Simulation summary

A P(Bi) center in LaNiBi in P6₃/mmc (sublattice concentration 1/12) was studied in PET-MAD-S 1.6 (machine-learned potential), where its energy of substitution equals -1.66 eV.
Ag substituting for Ni in FeNiAu2 in P4mm (1 in 8) was studied in SevenNet-0 (machine-learned potential), where its energy of substitution equals 0.69 eV.
Within MS-B86bl, a N(B) center in Mg₂TiIr₅B₂ in P4/mbm (sublattice concentration 1/8) (remark: doubtful: it includes the strain energy of another functional's geometry) is found to have an energy of substitution of 4.18 eV.
Within r2SCAN, a Br(Te) center in CuCo₂Te₄ in I4₁/amd (sublattice concentration 1/16) is found to have an energy of substitution of -0.01 eV.